Simulation summary

crystal  symmetry  theory  result
tetragonal Al2Ni  I4/mmm  r²SCAN  λ⟨ω²⟩ (r2SCAN, with any SOC correction) 240 meV²; ω_ln 24.4 meV
tetragonal Hf2SiAs3  P-4m2  Eliashberg theory (on r2SCAN's linear response, with PBEsol's spin-orbit correction)  λ⟨ω²⟩ (r2SCAN, with any SOC correction) 161 meV²; α²F-weighted log-average phonon energy from r2SCAN, including any correction for SOC 15.3 meV
CrB-type YGe  -  r²SCAN  λ⟨ω²⟩ (r2SCAN, with any SOC correction) 102 meV²; ω_ln 16.2 meV
orthorhombic Ho4BS3  Cmmm  r²SCAN  λ⟨ω²⟩ (r2SCAN, with any SOC correction) 234 meV²; α²F-weighted log-average phonon energy from r2SCAN, including any correction for SOC 20.3 meV
hexagonal Sn3Zr5N  P63/mcm  Eliashberg theory (on r2SCAN's linear response, with PBEsol's spin-orbit correction)  λ⟨ω²⟩ (r2SCAN, with any SOC correction) 195 meV²; α²F-weighted log-average phonon energy from r2SCAN, including any correction for SOC 16.0 meV
hexagonal InMgY  P63/mmc  r²SCAN  λ⟨ω²⟩ (r2SCAN, with any SOC correction) 36 meV²; α²F-weighted log-average phonon energy from r2SCAN, including any correction for SOC 14.1 meV
TiCuGa2  P4/mmm  r²SCAN  λ⟨ω²⟩ (r2SCAN, with any SOC correction) 104 meV²; α²F-weighted log-average phonon energy from r2SCAN, including any correction for SOC 18.4 meV; pair-breaking current density in the absence of defects 0.00 MA/cm²
orthorhombic Sc4As3Se  Cmmm  r²SCAN  λ⟨ω²⟩ (r2SCAN, with any SOC correction) 115 meV²; α²F-weighted log-average phonon energy from r2SCAN, including any correction for SOC 23.7 meV